Simulation summary

With DFT (PBEsol), we obtain for AgNaIn2S4 (space group I-42m) a lowest q = 0 optical phonon frequency ν_opt (minus sign if imaginary) of 44.04 cm-1.
Calculations on Ca4H6BrCl (space group C2/m) (-1.5% uniaxial strain along [010]) with B3PW91 yield a calculated direct band gap of 3.226 eV.
Calculations on Ca2ZrSnO6 (space group Pm) with DFT (r2SCAN) yield a V/N of 14 Å³/atom.
With r²SCAN+D3(BJ), we obtain for C10F4N4S4 (space group P21/c) a V/N of 14 Å³/atom.
With MACE-MPA-0 (machine-learned potential), we obtain for ordered Hg0.375Zn0.625S0.625Se0.375 (space group P3m1) a formation energy from the elements of -0.5 eV per atom.
Calculations on Sn4SSe6Te (space group P3m1) with rVV10 yield a DOS near EF (about ±0.4 eV) of 0.246 states/eV per atom, a G_Hill of 14.26 GPa, a VRH Young's modulus of 37.50 GPa, an elastic stiffness coefficient c11 of 81.45 GPa, an elastic stiffness coefficient c12 of 30.82 GPa and an elastic stiffness coefficient c13 of 20.99 GPa.
With PET-OMat-S (machine-learned potential), we obtain for WCu8 (space group I4/mmm) (remark: without LO-TO splitting) an ω_max(Γ) of 259 cm-1.
Calculations on MnPt4CoNi3 (space group Imm2) (+1% biaxial strain in the (001) plane) with DFT (r2SCAN) yield a total magnetic moment per atom of 1.0 μB per atom.
With DFT-LDA, we obtain for FeAl6Ge2 (space group P-62m) (remark: doubtful: it includes the strain energy of another functional's geometry) a formation energy from the elements of -0.2 eV per atom.
Calculations on cubic BaZrO3 (space group Pm-3m) (started as Pm-3m) with rigid-ion Morse (force field) yield an energy difference ΔE with respect to the I4/mcm phase of 0 meV atom⁻¹.
Calculations on TiTaMoIr (space group F-43m) with MS-B86bl yield a formation energy from the elements of -0.6 eV per atom.
With DFT-LDA, we obtain for Mn2CoAuSb2 (space group P-4m2) a V/N of 18 Å³/atom.
With PET-OMat-S (machine-learned potential), we obtain for LaHgGa (space group P63/mmc) a lowest q = 0 optical phonon frequency ν_opt (minus sign if imaginary) of -96.21 cm-1.
With SevenNet-0 (machine-learned potential), we obtain for TaPd (space group R-3m) an elastic Debye temperature θD of 202.8 K.
With WC, we obtain for Sr3ZrTi2O9 (space group Cmmm) (at 6 GPa) a V/N of 12 Å³/atom.
With hybrid DFT (HSE06), we obtain for ordered Mg0.25Cd0.75Te (space group Pc) a V/N of 35 Å³/atom.